Simulation summary

Within r2SCAN+rVV10, the reaction Si2Cl6(g) → SiCl3* + SiCl3* (dissociative adsorption) at two bonded surface atoms (bare Ge and bare Ge) on otherwise H-terminated Ge(110) (1.36 nm² cell) is found to have a length of the shorter of the two newly formed Si–Ge bonds in the product of 2.47 Å and a R_Si–Ge (product, longer of two bonds formed) of 2.47 Å.